DFT results

compound & symmetry & system & theory & result \\
\hline
Mg$_2$Pt$_2$Ga & Immm & (001) surface plane, sites: 1 & RPA, on RPBE's structures & ΔE_H* (RPA) 0.26 eV \\
SrPd$_6$As$_4$ & P$\bar{6}$m2 & (0001) surface plane & RPA, on RPBE's structures & ΔE_H* (RPA) -0.37 eV; CO adsorption energy (RPA) -0.79 eV; adsorption energy difference (H minus CO) in the random phase approximation 0.43 eV \\
Sc2Ti3Si4 & P21/c & (100) surface, sites: 1 & RPA, on RPBE's structures & ΔE_H* (RPA) -0.61 eV \\
Tb$_2$RuGe$_2$ & C2/m & (001) surface plane & RPA, on RPBE's structures & ΔE_H* (RPA) -0.37 eV \\
Ca2Pd6Sb & C2/m & (001) surface & RPA, on RPBE's structures & ΔE_H* (RPA) -0.66 eV \\
γ′-TiCo$_3$ & - & (111) surface plane, sites: 1 & RPA, on RPBE's structures & ΔE_H* (RPA) -0.62 eV; CO adsorption energy (RPA) -1.03 eV; adsorption energy difference (H minus CO) in the random phase approximation 0.41 eV \\
Sr$_2$Pd$_6$As & Fm$\bar{3}$m & (111) surface plane, sites: 2 & RPA, on RPBE's structures & ΔE_H* (RPA) -1.20 eV; CO adsorption energy (RPA) -1.84 eV; adsorption energy difference (H minus CO) in the random phase approximation 0.64 eV \\
CuSb & P6$_3$/mmc & (10$\bar{1}$0) surface plane, sites: 1 & RPA, on RPBE's structures & ΔE_H* (RPA) 0.63 eV \\
ZrAl3-type Pd$_3$Tl & I4/mmm & (112) surface plane & RPA, on RPBE's structures & ΔE_H* (RPA) -0.48 eV \\
Ta$_4$NbOs$_3$ & Pmmm & (001) surface plane, sites: 1 & RPA, on RPBE's structures & ΔE_H* (RPA) -0.88 eV \\
HfSe2 & Fd-3m & (100) surface, sites: 1 & the study of adsorption in the RPA (on RPBE's orbitals and r2SCAN's structures) & ΔE_H* (RPA) 0.49 eV \\
ZrVGe & I4/mmm & (001) surface plane, sites: 1 & RPA, on RPBE's structures & ΔE_H* (RPA) -0.39 eV \\
PtCu & P4/mmm & (101) surface plane, sites: 1 & RPA, on RPBE's structures & ΔE_H* (RPA) -0.60 eV \\
Sc$_2$NiP & Amm2 & (001) surface plane, sites: 1 & RPA, on RPBE's structures & ΔE_H* (RPA) -0.74 eV \\
ZrTaN & P4/nmm & (001) surface plane, sites: 1 & RPA, on RPBE's structures & ΔE_H* (RPA) 0.43 eV \\
Ca5Pd2 & C2/c & (100) surface & RPA, on RPBE's structures & ΔE_H* (RPA) -0.41 eV \\
beta-PdZn & P4/mmm & (101) surface plane, sites: 1 & RPA, on RPBE's structures & ΔE_H* (RPA) -0.20 eV \\